crystal & case & functional & remark & distance from the attacked Zn to the leaving O [Å] & distance from the attacked Zn to the molecule's O [Å] & distance from the molecule's O to the transferred H [Å] & distance from the leaving O to the transferred H [Å] \\
\hline
amorphous-phase Zn$_2$SiO$_4$ & reaction Zn-O + H2O → Zn-OH + H-O of one molecule with one Zn-O bond, at one 1.93 Å bond picked for a low transition state, with the attacked Zn bonded to 4 O, and the leaving O to 1 Si and 2 Zn at angles of 107° and 117° to the bond, with the molecule beside it, before it reacts & r²SCAN+rVV10 & a learned potential made the glass; other bonds change too & 1.91 & 4.16 & 0.98 & 3.85 \\